{"formula": "V_O defect in the interface region of Al2O3 on In0.5Ga0.5As(110)", "case": "4.2 Å into the amorphous Al2O3 from interface 2, the lower (110) face of In0.5Ga0.5As against Al2O3, at a site bonded to 3 Al", "xc": "HISS", "remark": "one site in one model; includes a wider rearrangement of the stack; a lower structure may be missing; the same calculation in HSE06 missed its lab check", "(+2/0) charge transition level above the VBM of In0.5Ga0.5As [eV]": 0.80}